- adsorbed HF on bare Mo(110), adsorbed without dissociation, 0.89/nm²: RPBE (remark: the same calculation in r2SCAN+rVV10 missed its lab check; at best metastable, as a reacted form is lower in r2SCAN+rVV10) adsorption energy, negative when adsorption is favourable -0.11 eV
- single O dopant replacing a host atom 3.6 Å under the Cu(100) surface, O displaced from the lattice site after relaxation: RPBE on rescaled rev-vdW-DF2 geometries (remark: the same calculation in rev-vdW-DF2 missed its lab check on pure metals) substitution energy ΔE_sub (O reservoir: H2O gas minus H2, Cu reservoir: solid Cu) 2.97 eV, ΔE_seg (this site minus the equivalent site at 5.4 Å depth) 0.07 eV
- S_N at the 180° (11-20) domain wall in wurtzite AlN, armchair 180° wall, charge state +1, A = 107 Å² per defect, wall moved as a whole and held flat: LDA on r²SCAN+rVV10 geometries (remark: not checked against measurements) activation energy for motion of an equal area of pristine domain wall 1.946 eV
- hydroxylated monoclinic HfO2(-111), with 2.3 terminal OH and 2.3 bridging OH per nm², C atom (in C5H9O2; bonded to 2 O and C) of reacted tBuCOOH (split into C5H9O2 (on Hf) and H (on O)), coverage 0.76 per nm²: r²SCAN ΔSCF on r²SCAN+rVV10 geometries (remark: its lab check passed, but had no case like this; other products may be lower; less sure, as electrons probably drifted into a level that the hole pulls down) EB(C 1s) (adsorbate-free surface E_vac = 0, calibrated to one experimental line) 293.54 eV
- CH3C(C)NC adsorbed on the Al/Co-terminated CoAl(110) surface: r²SCAN+rVV10//rev-vdW-DF2 (remark: the same calculation in rev-vdW-DF2 missed its lab check; the energy of spin polarization is rev-vdW-DF2's; the program warned about an electronic state; the slab's lower magnetic state isn't used) formation energy E_f with respect to gaseous CH4, NH3 and H2 5.21 eV
- beta-silicon nitride, point defect Y_Si, charge 0, spin 1/2, about Cs symmetry, nucleus: Y with 5 N at 2.08 to 2.84 Å, part of the defect, 2.17 Å from the atom with the most spin: HSE06 hybrid DFT Voronoi spin population of the atom -0.006 electrons, atomic s spin population ρs (PAW sphere) -0.002 electrons, integrated p spin density inside the atomic PAW sphere 0.005 electrons, d-projected spin magnetization within the atom's PAW sphere -0.011 electrons, f-electron spin density integrated over the atomic PAW sphere 0.001 electrons
- Cu2O(100) model of the Cu native oxide, with 5.6 bridging OH sites per nm², (1,3-cyclohexadiene)(p-cymene)ruthenium adsorbed, in-plane cell area 1.43 nm²: HSE06-D3(BJ)//r²SCAN+rVV10 (remark: not checked against measurements; crowded by its periodic images) molecular ΔE_ads (negative for binding) -1.43 eV
- Zr_Mo defect 1.1 Å beneath the Si-terminated surface of tetragonal MoSi2(112): BEEF-vdW on rescaled rev-vdW-DF2 geometries (remark: the same calculation in rev-vdW-DF2 missed its lab check on pure metals) E_sub (Zr replacing Mo, solid Zr and Mo as references) 0.32 eV, ΔE_seg (this site minus the equivalent site at 5.0 Å depth) -0.89 eV
- CoF2 adsorbed on the Si-terminated CoSi2(111) surface: rev-vdW-DF2 (remark: this method missed its lab check; some starts fell apart, so it may be short-lived) surface binding energy of the adsorbate, Eb (negative if bound) -2.96 eV, formation energy w.r.t. Co(s) + HF(g) + H2(g) -0.48 eV
- pair of neutral Ni and Sn atoms in vacuum, lowest-energy state found, with respect to the isolated atoms: scalar-relativistic PBE0 (remark: not checked against measurements) potential energy of interaction with the atoms 0.3 Å apart 8724.9 eV, potential energy of interaction with the atoms 0.35 Å apart 5870.2 eV, potential energy of interaction with the atoms 0.4 Å apart 4092.5 eV, potential energy of interaction with the atoms 0.45 Å apart 2951.4 eV, potential energy of interaction with the atoms 0.5 Å apart 2114.4 eV, potential energy of interaction with the atoms 0.6 Å apart 1119.2 eV
- (101) surface of α-cristobalite SiO2 with 4.9 F/nm², etch step (*O)SiF3 + *Si-F → *O-*Si + SiF4(g) (SiF4 leaving, with a neighbour's F; once the site has reacted with 2 HF), 1.63 nm² slab cell: ωB97M-V//r²SCAN+rVV10 (remark: r2SCAN+rVV10 missed its lab check on desorption) overall reaction energy to the desorbed products 2.94 eV, energy change on desorption of the gaseous product 0.32 eV
- antipolar Hf0.5Zr0.5O2 (orthorhombic, Pbca, No. 61) with cation-site occupancies of 6.25% Al and 3.12% Ce and a compensating O-site vacancy fraction of 1.56%, fully relaxed, single Zr15Hf14Al2CeO63 SQS: HSE06 on r²SCAN+rVV10 geometries (remark: not checked against measurements) energy relative to the polar o-phase (Pca2_1) -1.2 meV per formula unit
- amorphous InGaZnO4 (a-InGaZnO4), O atom (bonded to 1 In and 3 Zn; to 1 In and 2 Zn without the defect; 2.38 Å from the defect) at an O vacancy holding two H (charge 0; as two H on metals; the missing O was bonded to 1 In, 1 Ga and 1 Zn; nearest metals Ga at 1.8 Å, Zn at 2.2 Å, In at 2.3 Å, Zn at 2.8 Å and Ga at 3.6 Å): LAK on r²SCAN geometries (remark: such values missed their lab check; a learned potential made the glass; includes a lasting rearrangement of the glass) oxygen-17 quadrupolar coupling C_Q -3.22 MHz
- 4H-silicon carbide (P63mc, #186), N_i–N_i, 4H polytype, charge -1, spin 1/2, about C1 symmetry, nucleus: N with 1 C at 1.38 Å and 3 Si at 1.80 to 2.01 Å, part of the defect and with the most spin: HSE06 hybrid DFT (remark: this charge is never the stable one) a_iso(¹⁴N) 13.9 MHz, b(¹⁴N) in A∥ = a + 2b 22.3 MHz, ¹⁴N quadrupole coupling constant e²qQ/h -3.80 MHz, EFG asymmetry parameter η 0.27, Voronoi spin population of the atom 0.380 electrons, atomic s spin population ρs (PAW sphere) 0.010 electrons
- tetragonal Pd2BaP2 (P4/mmm, #123), structure optimized with r2SCAN: r2SCAN meta-GGA average Fermi velocity 9.04 ×10⁵ m/s
- wurtzite AlN with Zn on 2.08% of the cation sites and O on 2.08% of the anion sites, single-domain, fully relaxed Al47ZnN47O supercell, one special quasi-random structure: HSE06 hybrid DFT (remark: the same calculation in r2SCAN+rVV10 missed its lab check) piezoelectric strain coefficient d33 5.3 pm/V, piezoelectric strain coefficient d31 -2.2 pm/V, piezoelectric strain coefficient d15 -2.7 pm/V, substrate-clamped piezoelectric response d33,f along c 4.03 pm/V
- bare TiN(100), reaction RuCp2 → C10H9Ru* + H* (by C-H scission, with the H going to the surface's N; RuCp2 = bis(cyclopentadienyl)ruthenium) at a full inhibitor layer of 3-hexyne (bound by hexyne → C6H9* + ½ H2; 2.8 per nm²), less one molecule per cell,, 1.78 nm² cell, gas at 10 Pa: transition-state theory on rev-vdW-DF2//r²SCAN+rVV10 (remark: not checked against measurements; with estimated vibrations) log10 k_fwd (k_fwd in s⁻¹, adsorbed reactant) at 250 °C 0.2
- clean Ru(0001), reaction APTES → Si(OEt)2(C3H8N)* + OEt* (APTES = (3-aminopropyl)triethoxysilane), in-plane cell area 1.01 nm²: RPBE//r²SCAN+rVV10 (remark: r2SCAN+rVV10 missed its lab check on barriers; crowded by its periodic images) activation barrier from the adsorbed state 0.83 eV, apparent activation energy relative to the separated reactants 1.48 eV
- clean W(110), surface W atom (bonded to 2 H and 10 W, and to 2 B of the adsorbate; 0.1 Å above the adsorbate-free surface's top heavy atom) beside reacted B2H6 (split into BH3 (on W), BH2 (on W) and H (on W)), adsorbate coverage of 0.88 per nm²: r²SCAN on r²SCAN+rVV10 geometries (remark: other products may be lower) ground-state q_Bader(W) 0.39 e, Bader charge of W with the core hole (hole charge included) -0.19 e
- trigonal Sn5Li13 (P-3m1, #164), structure optimized with r2SCAN: r²SCAN + Boltzmann transport with a constant mean free path (remark: not checked against measurements) orbital magnetoresistance with the field perpendicular to the current (three-axis average, field × mean free path = 100 T nm) 1.7 %, orbital magnetoresistance with the field perpendicular to the current (three-axis average, field × mean free path = 1000 T nm) 59 %, orbital Δρ∥/ρ0 averaged over three axes at Bℓ = 100 T·nm 1.2 %, orbital Δρ∥/ρ0 averaged over three axes at Bℓ = 1000 T·nm 25 %
- amorphous In-Ga-Zn-O (In:Ga:Zn = 2:1:3), O atom (bonded to 1 In, 1 Ga and 2 Zn at 1.87 to 2.45 Å), pristine structure from quench run 2: r²SCAN with semicore states (remark: such values missed their lab check; a learned potential made the glass; the sign means little, as η is near 1) oxygen-17 quadrupolar coupling C_Q -4.41 MHz
- HfO2 (polar orthorhombic Pca2₁) doped with La on 18.8% of the cation sublattice and charge-balanced by vacancies on 4.69% of O sites, unstressed, one Hf26La6O61 special quasi-random structure, single-domain, long axis labelled 1, positive 3 along the polarization relative to the fluorite parent phase: r²SCAN+rVV10 (remark: not checked against measurements; the polar phase is strongly distorted) elastic stiffness coefficient c44 (Voigt notation) 79 GPa, elastic stiffness coefficient c55 (Voigt notation) 70 GPa, elastic stiffness coefficient c66 (Voigt notation) 72 GPa
- trigonal Al3Ni2 (P-3m1, #164), atomic site-swapping disorder, degree of long-range order η = 0.00, 1 for perfect order, 0 for a random alloy: DFT (PBEsol) (remark: the lattice partly rebuilt itself on relaxing; a cell changed shape, which a film might not allow) N(EF) 0.38 states/(eV atom), excess energy per atom over the defect-free crystal 0.242 eV atom⁻¹
- MgCp2 adsorbed on bare RuAl(110), adsorbed without dissociation, 1.00/nm²: r²SCAN+rVV10 (remark: partly dissociated, with a bond stretched by over 18%; at best metastable, as a reacted form is lower in r2SCAN+rVV10) surface distortion energy 0.51 eV, adsorbate strain energy (distortion/interaction analysis) 3.56 eV, adsorbate-surface interaction energy relative to the deformed fragments -5.96 eV, ΔEc,nl on adsorption (nonlocal dispersion term) -0.83 eV